{"compound": "Cr-doped wurtzite GaN with Cr on 8.33% of cation sites", "system": "zero stress, single Ga44Cr4N48 SQS, homogeneous polarization switching via the nonpolar h-BN-like phase", "method": "DFT-PBEsol", "remark": "not checked against measurements", "switching barrier Eb [meV per formula unit]": 395.2, "energy offset of the reversed-polarization state from the starting state, without dopant migration [meV per formula unit]": -0.1}
{"compound": "reaction Al(CH3)3* → Al(CH3)2* + CH3* on Al-terminated Al3Ti(110) whose surface already holds 3.6 CH3CH(CH3)O per nm²", "system": "periodic surface cell of 1.4 square nanometres", "method": "RPBE//rev-vdW-DF2", "remark": "an adsorbed state may be short-lived; the saddle has no imaginary mode on a rigid slab; the layer rearranges into a higher form than its reference, and a lower one may exist; the reactant is unbound in this method, so this means little", "forward barrier Ea,fwd, referenced to the adsorbed reactant [eV]": 1.83}